Calculations on tetragonal SrCu2O4 (I41/a) with r2SCAN meta-GGA (remark: doubtful) yield a direction-averaged hole mass m_h (harmonic mean) of 8.523 mₑ. With r2SCAN meta-GGA, we obtain for tetragonal Na2AgAsSe4 (I-4) a direction-averaged hole mass m_h (harmonic mean) of 1.880 mₑ. With HSE06+D3(BJ), we obtain for monoclinic SiSTe (P21/c) a direction-averaged hole mass m_h (harmonic mean) of 1.155 mₑ. With GGA-PBEsol, we obtain for monoclinic KInSTe (Cc) a direction-averaged hole mass m_h (harmonic mean) of 0.622 mₑ, a VRH shear modulus G of 7.30 GPa, a Young's modulus E in the Hill approximation of 19.43 GPa, a polycrystalline Poisson's ratio ν (Hill average) of 0.331 and a polycrystalline P-wave velocity of 2.723 km/s. Calculations on Be2Cd3Se5 (R3m) with r2SCAN meta-GGA yield a direction-averaged hole mass m_h (harmonic mean) of 0.359 mₑ. Calculations on Cs2BaMg2S4 (C2/m) with r2SCAN meta-GGA (remark: doubtful) yield a direction-averaged hole mass m_h (harmonic mean) of 1.273 mₑ. With vdW-DF2, we obtain for PbCdSe2 (R3m) a direction-averaged hole mass m_h (harmonic mean) of 0.800 mₑ. With TASK, we obtain for rhombohedral KB2BiO6 (R-3) (remark: doubtful) a direction-averaged hole mass m_h (harmonic mean) of 4.205 mₑ.